Calculated properties

Task: estimate the PBEsol result for the band of the Si-H stretch of SiH bonded to three Ru (one mode per cell) at the reacting site after the step SiH3* → SiH2* + H* (earlier: SiH4 dissociates at its bond to H) on Ru(0001) (clean) (1.0 nm² supercell) (remark: not checked against measurements; other bonds also changed, which the equation doesn't show; the product may have lower forms).
Answer: surface-normal component of the infrared intensity per cell 32 km/mol

Task: estimate the HSE06-D3(BJ)//r²SCAN+rVV10 result for the reaction Al(acnac)3* → Al vacancy + Al(acnac)3(g) (acnac = 4-iminopent-2-en-2-olate) at a top Al atom (originally bonded to 3 F and 3 O) on (0001) surface of fluorinated α-Al$_2$O$_3$, 10.2 F atoms/nm² (1.37 nm² cell of a rebuilt version of the surface) (remark: not checked against measurements; a state may be metastable; crowded by its periodic images; the surface has many rebuilt forms, and lower ones may exist).
Answer: etch product desorption energy 6.58 eV

Q: What does DD-RSH-CAM give for H incorporated on the Sb sublattice in ordered AlSb$_{0.125}$As$_{0.875}$ (space group F$\bar{4}$3m) (alloy with an ordered atomic arrangement)?
A: The (+2/0) defect level above the top of the valence band is 0.67 eV and the (+2/0) defect level below the bottom of the conduction band is 1.11 eV.

Q: What does RPBE//rev-vdW-DF2 give for the surface step TiF$_4$* + H* → TiF$_3$* + HF* on the Si/Ti-terminated (0001) face of Ti$_5$Si$_3$ (remark: this method puts whole depositions too far uphill; the program warned about an electronic state)?
A: The ΔE of reaction with adsorbates at infinite separation is 1.89 eV.

Task: estimate the HSE06 on r²SCAN+rVV10 geometries result for tetragonal (P42/nmc) ZrO2 with Y on 9.38% of the cation sites and V on 9.38% of the cation sites (stress-free, one quasi-random Zr26Y3V3O64 cell) (remark: the same calculation in r2SCAN+rVV10 missed its lab check; the polar phase is strongly distorted).
Answer: relative energy with respect to the ferroelectric Pca2_1 phase -39.3 meV per formula unit

Q: What does r²SCAN-D4/SMD//B3LYP-D4 with no outer waters give for the aqueous conversion of [Co(C2H3O2)(OH)(H2O)4]⁺ (octahedral, singlet, ligand bound by 1 carboxyl O) to [Co(C2H3O2)(OH)(H2O)3]⁺ (octahedral, quintet, ligand bound by 2 carboxyl O) (balanced by liquid water; ligand, in any protonation state: acetate) (remark: not checked against measurements)?
A: The ΔG° at 25 °C is 9.0 kJ/mol.

Task: estimate the r²SCAN+rVV10 result for the band of the antisymmetric C-H stretch of CH3 bonded to C (the lower in wavenumber of 2 such; 4 modes per cell) at the reacting site after the step Si-H* + Ir(acac)3 → Si-Ir(acac)2* + Hacac on hydrogen-terminated silicon (100)-(2×1) with one hydrogen atom at each end of every dimer (1.2 nm² supercell) (remark: the product may have lower forms).
Answer: average length of the bonds undergoing the stretching vibration 1.093 Å and bond-projected interatomic force constant in Cartesian coordinates 29.9 eV/Å²

Task: estimate the rev-vdW-DF2 result for the band of the Hf-O stretch of OH bonded to Hf (one mode per cell) at the reacting site before the step O-H* + TaCl5 → O-TaCl4* + HCl on ($\bar{1}$11) facet of monoclinic HfO$_2$ hydroxylated to 2.3 terminal and 2.3 bridging OH sites per nm² (1.3 nm² supercell).
Answer: average length of the bonds undergoing the stretching vibration 2.050 Å

Q: What does PBEsol give for the band of the Si-O stretch of OH bonded to Si (mixed with the bend of OH bonded to Si; motion of the slab's own bonds; the higher in wavenumber of 2 such; 2 modes per cell) at the reacting site after the step O-H* + Hf(MeCp)2Me(OMe) → O-Hf(MeCp)2Me* + MeOH on low-cristobalite SiO$_2$(101) (single-silanol coverage: 4.9 nm⁻²) (1.6 nm² supercell) (remark: not checked against measurements; the product may have lower forms)?
A: The surface-normal component of the infrared intensity per cell is 1.6 km/mol.

Task: estimate the binary-encounter-Bethe (BEB) theory on G0W0 levels//ωB97X-D3(BJ) result for gaseous SiH2(NHMe2) (name: (dimethylamine)dihydridosilicon) (remark: not checked against measurements).
Answer: total electron impact ionisation cross-section at 8 eV 0.251 Å², total electron impact ionisation cross-section at 10 eV 1.15 Å², total electron impact ionisation cross-section at 12 eV 2.13 Å², total electron impact ionisation cross-section at 15 eV 3.72 Å², total electron impact ionisation cross-section at 20 eV 6.74 Å² and total electron impact ionisation cross-section at 30 eV 10.8 Å²

Q: What does r²SCAN + one-dimensional multiphonon theory with HSE06 coupling give for C incorporated on the B sublattice in hexagonal boron nitride (total spin moment of 0 μB in the +1 charge state and 1 μB in the 0 charge state) (remark: other routes probably dominate; such values missed their lab check badly, and real capture can be far faster)?
A: The direct multiphonon electron capture cross-section at room temperature, charge state +1 is 1.1e-17 cm² and the hole trapping cross-section at room temperature, direct multiphonon mechanism, trap charge 0 before capture is 6.1e-24 cm².

Q: What does PBEsol give for Ga diffusion in bulk fcc Rh (remark: the same calculation in r2SCAN missed its lab check)?
A: The Ga_Rh–V_Rh pair migration barrier is 1.78 eV.

Q: What does optB86b-vdW on r²SCAN geometries give for dissolved Ti in NiSi2 (space group Fm-3m) (rich limits set by the pure elements or spontaneous vacancies, ignoring other compounds) (remark: not checked against measurements; this route is in doubt)?
A: The Ni-rich equilibrium activation enthalpy of interstitial diffusion, with its most stable site as the zero of energy is 5.03 eV and the Si-rich equilibrium activation enthalpy of interstitial diffusion, with its most stable site as the zero of energy is 4.57 eV.

Task: estimate the ωB97M-V//ωB97X-D3(BJ) result for the product complex of the gas-phase silylation Ni(Me-amd)2 + Si2H6 → Ni(Me-amd)(SiH3) + SiH3N(C(CH3)(NCH3))(CH3) (singlet; Me-amd: N,N'-dimethylacetamidinate) (remark: not checked against measurements).
Answer: ΔH_298 with respect to the isolated reactants -79.8 kJ/mol

Q: What does r2SCAN give for Ag$_3$Sn (space group Pmmn) (D0a, b < c < a, uniaxial tension along [001], other stresses relaxed)?
A: The elastic strain energy per atom under a tensile strain of 13.8% is 45.2 meV/atom and the elastic strain energy per atom under a tensile strain of 15% is 51.5 meV/atom.

Q: What does DD-RSH-CAM give for Ir incorporated on the Al sublattice in ordered In$_{0.25}$Al$_{0.75}$P (space group P$\bar{4}$3m) (alloy with an ordered atomic arrangement) (remark: spin-orbit coupling matters here, and is left out; less sure for a partly filled d or f shell)?
A: The (+2/+1) defect level above the top of the valence band is 0.32 eV, the (+2/+1) defect level below the bottom of the conduction band is 2.23 eV, the (+1/0) defect level above the top of the valence band is 0.90 eV, the (+1/0) defect level below the bottom of the conduction band is 1.65 eV, the (0/-1) defect level above the top of the valence band is 1.68 eV and the (0/-1) defect level below the bottom of the conduction band is 0.87 eV.

Q: What does LAK on r²SCAN geometries give for a Ga atom (bonded to 4 O and 1 H; to 5 O without the defect; 2.02 Å from the defect) at an O vacancy holding one H (charge +1; as H on metal; the missing O was bonded to 1 Ga and 3 Zn; nearest metals Zn at 1.9 Å, Zn at 1.9 Å, Ga at 2.0 Å, Zn at 2.4 Å and Zn at 3.7 Å) in amorphous ternary oxide containing gallium and zinc in a mole ratio of 1 to 1 (remark: such values missed their lab check; a learned potential made the glass)?
A: The ⁷¹Ga quadrupolar coupling constant C_Q is 28.8 MHz.

Q: What does r2SCAN give for Mg on Ga's site next to O on P's site in zinc-blende GaP (space group F-43m) (charge -2, atom: Mg with 1 O at 1.98 Å, 3 P at 2.58 to 2.63 Å and 1 Ga at 2.88 Å, part of the defect)?
A: The ground-state q$_{Bader}$(Mg) is 1.59 e.

Q: What does r²SCAN+rVV10 give for Pca2₁ ZrO$_2$ with Y on 6.25% and Nb on 6.25% of the cation sites ((001) film, +2% biaxial strain, Zr$_{28}$Y$_2$Nb$_2$O$_{64}$ SQS cell, homogeneous polarization switching via Pbcm with O crossing the cation planes)?
A: The cell volume per cation at the saddle point is 33.85 Å³ and the calculated E$_{gap}$ (at the transition state) is 3.3 eV.

Q: What does rev-vdW-DF2 give for the reaction Ir(acac)(CO)2* → Ir(acac)(CO)* + CO* on Ir(111) precovered with 5.6 CO per nm² (1.61 nm² cell, acac: acetylacetonate)?
A: The Ir-C separation at the saddle point for the dissociating bond is 3.09 Å, the modulus of the imaginary harmonic frequency of the transition structure on a rigid slab is 50 cm-1, the net Bader charge of the adsorbate at the transition state is 0.03 e and the zero-point vibrational energy correction to the forward reaction barrier is -0.03 eV.

Task: estimate the RPBE//r²SCAN+rVV10 result for the reaction O(surface) + 2 HF(g) → 2 F(surface) + H2O(g) on La$_2$O$_3$(0001) (hexagonal), starting from the bare surface, with 7.5 O per square nanometre exchanged for 2 F apiece (surface unit cell of 1.20 nm²) (remark: not checked against measurements; a rebuilt layer, which a real surface needn't reach).
Answer: mean energy of reaction for building up this coverage from zero -2.86 eV and average ΔE of reaction over the coverage range from 5.8 per nm² to the present coverage -2.77 eV

Task: estimate the RPBE ΔSCF on r²SCAN+rVV10 geometries result for an O atom (in ClMoO2; bonded to Mo, and to 2 Ni of the surface) of reacted MoO2Cl2 (split into ClMoO2 (on Ni) and Cl (on Ni)) on Ni(111) (clean surface) (at a coverage of 1.20/nm²) (remark: its lab check passed, but had no case like this; other products may be lower).
Answer: O 1s core-level binding energy relative to E$_F$ (calibrated against one experimental peak) 530.32 eV

Q: What does HSE06-D3(BJ) on r²SCAN+rVV10 geometries give for the bilayer of MoSSe (Se-Mo-S from the bottom) over MoSSe (S-Mo-Se from the bottom) at the stacking midway between AbA BcB and AbA CaC (biaxial strain ε = +2%, site order: bottom to top, uppercase = anion) (remark: not checked against measurements; sensitive to the layer spacing, which this method didn't relax)?
A: The energy relative to AbA BcB stacking is 27.85 meV per unit cell.

Task: estimate the PBEsol at r²SCAN's lattice result for a H interstitial defect adjacent to vanadium incorporated on the Si sublattice in 4H-silicon carbide (4H polytype, charge -1, nearly C3v symmetry, local vibrational mode: the highest of 3, mainly a stretch of V-H).
Answer: harmonic wavenumber ν̃ 1724 cm-1

Q: What does LAK on r²SCAN geometries give for an O atom (of a hydroxyl; neighbours Ga at 2.03 Å (which has 5 O), In at 2.22 Å (6 O), In at 2.23 Å (5 O); H at 0.963 Å; 0.96 Å from the defect) at interstitial H (charge +1; as a hydroxyl; nearest metals Zn at 2.4 Å, Ga at 2.5 Å, Ga at 2.5 Å, In at 2.7 Å and In at 2.8 Å) in amorphous In-Ga-Zn oxide (In:Ga:Zn = 1:4:1) (remark: such values missed their lab check; a learned potential made the glass)?
A: The ¹⁷O NMR quadrupolar coupling parameter C_Q is -6.20 MHz and the quadrupolar asymmetry parameter η$_Q$ is 0.17.

Q: What does harmonic transition-state theory on RPBE//rev-vdW-DF2 give for the reaction Ti(CH3)Cl3* → Ti(CH3)Cl2* + Cl* on Al-terminated γ-TiAl(110) precovered with 6.6 C2H5 per nm² (1.37 nm² surface supercell) (remark: the surface itself rearranges; an adsorbed state may be short-lived; the barrier may be far too high, as the path may not begin at the reactant's lowest pose; the layer rearranges into a higher form than its reference, and a lower one may exist; may include a further rebuilding of the surface; the barrier may be far too high, as the top wasn't joined to the reactant; no saddle, as the path falls straight to the products; may be too fast, as any rise to the separated fragments isn't counted; the reactant is unbound in this method, so this means little)?
A: The 200 °C forward rate constant, log10(k/s⁻¹) is -29.2, the 300 °C forward rate constant, log10(k/s⁻¹) is -22.5 and the 400 °C forward rate constant, log10(k/s⁻¹) is -17.9.

Task: estimate the r2SCAN result for Cl on O's site next to Si on Zr's site in monoclinic ZrO2 (space group P21/c) (charge +1, at a 3-fold site of O, C1 symmetry).
Answer: average Si–O bond length over 2 bonds to the defect Si 1.735 Å and net spin magnetic moment 0 μB

Q: What does optB86b-vdW on r²SCAN geometries give for dissolved Be in molybdenum disilicide (MoSi$_2$) (space group I4/mmm) (rich limits from the elemental reference phases or the onset of spontaneous vacancy formation, neglecting secondary compound phases) (remark: not checked against measurements; may not be converged with the cell's size; this route is in doubt)?
A: The Mo-rich equilibrium activation enthalpy of interstitial diffusion, with its most stable site as the zero of energy is 4.99 eV and the Si-rich equilibrium activation enthalpy of interstitial diffusion, with its most stable site as the zero of energy is 4.30 eV.

Q: What does r2SCAN give for Ag incorporated on the Zn sublattice in zinc-blende ZnS (ground-state configuration in each charge state) (remark: one charge would lose its carrier to a band; not checked against measurements)?
A: The (+1/0) defect level above the top of the valence band is -0.07 eV, the ∂(ε(+1/0) − E$_{VBM}$)/∂P is -6 meV/GPa and the pressure coefficient of the depth of the (+1/0) charge transition level below the conduction band edge is 64 meV/GPa.

Task: estimate the PBEsol on r²SCAN geometries result for a vanadium interstitial defect in titanium monosilicide (TiSi) (space group Pnma) (remark: not checked against measurements).
Answer: E$_{sol}$(V) vs. bulk V 4.39 eV

Task: estimate the PBEsol result for a single Pt adatom at a B step (with a triangular microfacet) of Ti(0001).
Answer: d(Ti)_min at the bottom of the step 2.51 Å and magnitude of the Hirshfeld spin moment at the step's foot 0.00 μB

Task: estimate the RPBE at r²SCAN's lattice result for Zn incorporated on the In sublattice adjacent to N incorporated on the O sublattice in bixbyite indium oxide (charge +3, C1 symmetry, local vibrational mode: the 2nd highest of 3, an asymmetric O-N-O stretch) (remark: its lab check passed, but had no case like this).
Answer: harmonic wavenumber ν̃ 906 cm-1